Computed values

S-for-Si substitution at the fluorite CoSi₂ Σ3 (112)[11̄0] STGB (substitutional at the most open Si site, one solute per 1.04 nm²) was studied in r2SCAN (remark: not checked against measurements), where its ΔE_seg from a substitutional site in bulk CoSi₂ (negative = attractive) equals -0.19 eV. Cl substituting for Co at the coincidence interface of Si-terminated CoSi2(111) with Ta-terminated WC-type TaN(0001) (A = 0.86 nm² per solute, coincidence lattice of 7:12 surface meshes, azimuthal rotation 10.9°, TaN strained by -2.2% and -2.2%) was studied in r2SCAN (remark: not checked against measurements; an idealized interface, with no sites tried inside the TaN; the solute relaxes over 1 Å off that site), where its minimum segregation energy over all sites, relative to a substitutional site in bulk CoSi₂ (negative if bound) equals -0.41 eV.